## interstitial N at the coincidence interface of B20 CoSi(001) with Ti-terminated TiN(111), most stable site, one solute atom per 1.15 nm², matched at 6:15 surface cells, rotated by 0°, TiN strained by 1.5% and -2.4%
r²SCAN results
remark: an idealized interface, with no sites tried inside the TiN; the host has moments that may be an artifact; the interface was relaxed in a higher electronic state
shortest N-Si distance from the solute: 1.76 Å
shortest N-Co distance from the solute: 1.86 Å
shortest N-Ti distance from the solute: 1.94 Å
Bader charge of the N solute: -1.91 e
Voronoi volume of the N solute: 8.5 Å³